Calculated properties

- Ti3AlC2 [P63/mmc], +1% biaxial strain in the (0001) plane: PBEsol density of electronic states g(E) within roughly 0.4 eV on either side of the Fermi level 0.320 states/eV per atom, E(ε) − E(0) 3.128 meV atom⁻¹, average of the two in-plane principal stresses (tension taken as positive) 4.015 GPa
- Zr3TiN2 [Pm]: PBE density of electronic states g(E) within roughly 0.4 eV on either side of the Fermi level 0.536 states/eV per atom
- WMo2VTe8 [Pm], +2.4% biaxial strain in the (001) plane: r²SCAN+rVV10 density of electronic states g(E) within roughly 0.4 eV on either side of the Fermi level 0.384 states/eV per atom, E(ε) − E(0) 12.84 meV atom⁻¹, average of the two in-plane principal stresses (tension taken as positive) 3.428 GPa
- NbWTi2O8 [Pm], -1.5% biaxial strain in the (001) plane: r2SCAN density of electronic states g(E) within roughly 0.4 eV on either side of the Fermi level 0.386 states/eV per atom, E(ε) − E(0) 4.505 meV atom⁻¹, average of the two in-plane principal stresses (tension taken as positive) -4.503 GPa
- SrBiNO2 [I4/mcm]: PBEsol (remark: doubtful) density of electronic states g(E) within roughly 0.4 eV on either side of the Fermi level 0.321 states/eV per atom
- Ta4Co7Cu [C2/m]: r2SCAN density of electronic states g(E) within roughly 0.4 eV on either side of the Fermi level 1.223 states/eV per atom
- TaW2MoS8 [Pmm2]: LDA density of electronic states g(E) within roughly 0.4 eV on either side of the Fermi level 0.272 states/eV per atom
- Pb7Ge3Sn4 [R3m], at 1.5 GPa: LAK density of electronic states g(E) within roughly 0.4 eV on either side of the Fermi level 0.174 states/eV per atom
- SrLiSn [P63/mmc], +1.5% biaxial strain in the (0001) plane: PBEsol (remark: doubtful) density of electronic states g(E) within roughly 0.4 eV on either side of the Fermi level 0.210 states/eV per atom
- C14 ScOs2, +1.5% uniaxial strain along [1-100], other dimensions held: PBE density of electronic states g(E) within roughly 0.4 eV on either side of the Fermi level 0.945 states/eV per atom
- Ta2WCo9 [R3m]: vdW-DF-cx density of electronic states g(E) within roughly 0.4 eV on either side of the Fermi level 0.990 states/eV per atom
- NbTiO4 [Pmn21]: PBEsol (remark: doubtful) density of electronic states g(E) within roughly 0.4 eV on either side of the Fermi level 0.429 states/eV per atom